First-principles data

When rutile-phase TiO₂ with 1 substitutional Hf on the Ti sublattice per 8-formula-unit supercell (epitaxial (001) film, -2% misfit strain, C2/m phase, ideal rutile frame with a ≤ b) is calculated with GGA-PBEsol (remark: the same calculation in PBEsol on the r2SCAN+rVV10 structure missed its lab check), the ε_∞ along a is 6.94, the ε_∞ along b is 6.94 and the electronic (ion-clamped) permittivity along c is 8.05.

We ran GGA-PBEsol on a perovskite superlattice with SrTiO₃ and LaAlO₃ layered parallel to the (001) plane (alternating 3 and 1 cation layers, zero stress, space group P4bm, pseudocubic axes with a ≤ b) (remark: the same calculation in PBEsol on the r2SCAN+rVV10 structure missed its lab check) and found that its ε_∞ along a is 5.82, its ε_∞ along b is 5.82 and its electronic (ion-clamped) permittivity along c is 5.56.

When perovskite CaZrO3 ((001) film at -3% biaxial strain, space group P21/m, pseudocubic axes a ≤ b) is calculated with GGA-PBEsol (remark: the same calculation in PBEsol on the r2SCAN+rVV10 structure missed its lab check), the ε_∞ along a is 4.74, the ε_∞ along b is 4.62 and the electronic (ion-clamped) permittivity along c is 4.76.

When the rutile phase of TiO₂ (epitaxial (111) film, -2% misfit strain, C2/m phase, ideal rutile frame with a ≤ b) is calculated with DFT-LDA (remark: the same calculation in PBEsol on the r2SCAN+rVV10 structure missed its lab check), the ε_∞ along a is 7.56, the ε_∞ along b is 7.56 and the electronic (ion-clamped) permittivity along c is 8.75.